Calculated properties

According to r2SCAN+rVV10//rev-vdW-DF2, cyclo[CH2CH2CH2CH2CH]_ads → cyclo[CH2CH2CH2CHCH]_ads + H_ads at the ruthenium (10-15) surface (remark: the same calculation in rev-vdW-DF2 missed its lab check) has an activation energy (Ea) relative to the adsorbed reactant state of 0.07 eV.

According to RPBE//rev-vdW-DF2, HN(CH3)2(a) → N(CH3)2(a) + H(a) on the Mo(321) facet has an activation energy (Ea) relative to the adsorbed reactant state of 0.80 eV and a transition-state level on the energy profile, with the gas-phase reactant as zero of 0.09 eV.